DFT results

formula, symmetry, case, method, remark, result
TiSnO4, Cmmm, Cr replacing Ti, "r2SCAN, against HSE06's band edges", -, "donor ionization energy 2.34 eV; acceptor ionization energy 1.74 eV; trap depth of the deepest defect level, relative to the nearest band edge 1.67 eV"
zinc-blende magnesium selenide, F-43m, Cl replacing Se, a hydrogen-like model (on r2SCAN+rVV10's band mass), a hydrogen-like estimate, "donor ionization energy 0.07 eV; trap depth of the deepest defect level, relative to the nearest band edge 0.07 eV"
beta-gallium(III) oxide, C2/m, interstitial Na, a hydrogen-like model (on r2SCAN's band mass), a hydrogen-like estimate, "donor ionization energy 0.03 eV; trap depth of the deepest defect level, relative to the nearest band edge 0.03 eV"
Cd3BeSe4, P-43m, Sn replacing Se, "r2SCAN+rVV10, against HSE06's band edges", -, "donor ionization energy 1.17 eV; acceptor ionization energy 1.76 eV; trap depth of the deepest defect level, relative to the nearest band edge 0.96 eV"
InAlO3, P6_3/mmc, Sn replacing In, a hydrogen-like model (on r2SCAN's band mass), a hydrogen-like estimate, "donor ionization energy 0.04 eV; trap depth of the deepest defect level, relative to the nearest band edge 0.04 eV"
Bi14Mo5O36, C2, interstitial Cu, "r2SCAN, against HSE06's band edges", -, "donor ionization energy 0.75 eV; acceptor ionization energy 2.88 eV; trap depth of the deepest defect level, relative to the nearest band edge 1.62 eV"
AgMg2GaTe4, I-42m, interstitial Se, "r2SCAN+rVV10, against HSE06's band edges", -, "donor ionization energy 1.93 eV; acceptor ionization energy 1.87 eV; trap depth of the deepest defect level, relative to the nearest band edge 0.31 eV"
Ca3Mg2Cu2P4, P-3m1, interstitial H, "r2SCAN, against HSE06's band edges", -, "donor ionization energy 0.95 eV; trap depth of the deepest defect level, relative to the nearest band edge 0.02 eV; acceptor ionization energy 0.02 eV; H⁺ interstitial formation energy at the valence band edge 1.48 eV"
Cu2ZnSiSe2S2, C2, Co on Cu's site, "r2SCAN, against HSE06's band edges", -, "donor ionization energy 1.17 eV; trap depth of the deepest defect level, relative to the nearest band edge 0.89 eV; defect PL peak position 0.95 eV; classical capture barrier height in the configuration coordinate diagram 1.05 eV"
MgCdSi2P4, I-4, interstitial Pd, "r2SCAN, against HSE06's band edges", -, "donor ionization energy 1.66 eV; trap depth of the deepest defect level, relative to the nearest band edge 0.45 eV"
Ga4SiO8, C2/m, Ti replacing Si, "r2SCAN, against HSE06's band edges", -, "donor ionization energy 3.83 eV; acceptor ionization energy 3.98 eV; trap depth of the deepest defect level, relative to the nearest band edge 0.77 eV"
Ca3Ta2O8, I41/a, interstitial C, "r2SCAN, against HSE06's band edges", -, "donor ionization energy 2.19 eV; trap depth of the deepest defect level, relative to the nearest band edge 2.72 eV"
Ca2Nb2O7 (calcium pyroniobate), P2_1, Ag replacing Ca, "r2SCAN, against HSE06's band edges", -, "donor ionization energy 3.22 eV; acceptor ionization energy 1.96 eV; trap depth of the deepest defect level, relative to the nearest band edge 1.96 eV; defect PL peak position 1.56 eV; classical capture barrier height in the configuration coordinate diagram 0.56 eV"
Hg2Cd2ZnSe5, I-4m2, interstitial S, "r2SCAN+rVV10, against HSE06's band edges", -, "donor ionization energy 0.45 eV; trap depth of the deepest defect level, relative to the nearest band edge 0.33 eV"
Cu2In2SeS3, C2, vanadium replacing In, "r2SCAN, against HSE06's band edges", -, "donor ionization energy 0.96 eV; trap depth of the deepest defect level, relative to the nearest band edge 0.13 eV"
In3GaO6, Ia-3, interstitial Cl, "r2SCAN, against HSE06's band edges", -, "donor ionization energy 1.33 eV; acceptor ionization energy 1.42 eV; trap depth of the deepest defect level, relative to the nearest band edge 1.33 eV"
In6WO12, R-3, F on O's site, "r2SCAN, against HSE06's band edges", -, "donor ionization energy 0.21 eV; trap depth of the deepest defect level, relative to the nearest band edge 0.21 eV"
Y3AlO6, Cmc2_1, interstitial Ag, "r2SCAN, against HSE06's band edges", -, "donor ionization energy 1.48 eV; acceptor ionization energy 4.60 eV; trap depth of the deepest defect level, relative to the nearest band edge 1.48 eV"
BiScO3, C2/c, interstitial Na, "r2SCAN, against HSE06's band edges", -, "donor ionization energy 0.48 eV; acceptor ionization energy 3.40 eV; trap depth of the deepest defect level, relative to the nearest band edge 0.48 eV"
In2SnS, I-42d, interstitial Al, a hydrogen-like model (on r2SCAN+rVV10's band mass), a hydrogen-like estimate, "donor ionization energy 0.00 eV; trap depth of the deepest defect level, relative to the nearest band edge 0.02 eV"
AgCuHgSiSe4, I-4, interstitial S, "r2SCAN, against HSE06's band edges", -, "donor ionization energy 0.68 eV; trap depth of the deepest defect level, relative to the nearest band edge 0.16 eV"
BaAl4O7, Pnma, interstitial Ag, "r2SCAN, against HSE06's band edges", -, "donor ionization energy 1.08 eV; trap depth of the deepest defect level, relative to the nearest band edge 1.29 eV; acceptor ionization energy 4.95 eV"
LaCuOSe (lanthanum copper oxyselenide), P4/nmm, Ni replacing Cu, "r2SCAN, against HSE06's band edges", -, "donor ionization energy 2.00 eV; trap depth of the deepest defect level, relative to the nearest band edge 1.31 eV; depth of the impurity acceptor level above the top of the valence band 1.31 eV"
MgCd3Te4, Amm2, P on Te's site, "r2SCAN+rVV10, against HSE06's band edges", -, donor ionization energy 1.89 eV
monoclinic lanthanum tantalate, -, interstitial Mg, a hydrogen-like model (on r2SCAN's band mass), a hydrogen-like estimate, "donor ionization energy 0.01 eV; trap depth of the deepest defect level, relative to the nearest band edge 0.02 eV"
C3H3O3N7, P-1, Ge replacing N, "r2SCAN+rVV10, against HSE06's band edges", -, "donor ionization energy 3.05 eV; acceptor ionization energy 3.43 eV; trap depth of the deepest defect level, relative to the nearest band edge 1.20 eV"
HgGa4Sb4Te, R3m, interstitial Na, a hydrogen-like model (on r2SCAN's band mass), a hydrogen-like estimate, "donor ionization energy 0.00 eV; trap depth of the deepest defect level, relative to the nearest band edge 0.00 eV"
Tm2S3, P21/m, As on S's site, "r2SCAN, against HSE06's band edges", 4f levels left out, "donor ionization energy 0.85 eV; acceptor ionization energy 1.19 eV; trap depth of the deepest defect level, relative to the nearest band edge 0.85 eV"
BeZnSi2As4, I-4, Bi on Si's site, "r2SCAN, against HSE06's band edges", -, "donor ionization energy 0.99 eV; acceptor ionization energy 1.29 eV; trap depth of the deepest defect level, relative to the nearest band edge 0.77 eV"
MoN2, P-6m2, Se on N's site, a hydrogen-like model (on r2SCAN's band mass), a hydrogen-like estimate, "donor ionization energy 0.04 eV; trap depth of the deepest defect level, relative to the nearest band edge 0.04 eV"
SiB3, Imma, interstitial S, "r2SCAN, against HSE06's band edges", -, "donor ionization energy 1.44 eV; trap depth of the deepest defect level, relative to the nearest band edge 0.74 eV"
CdInPSe, R3m, vanadium replacing In, "r2SCAN+rVV10, against HSE06's band edges", -, "donor ionization energy 1.10 eV; trap depth of the deepest defect level, relative to the nearest band edge 0.26 eV"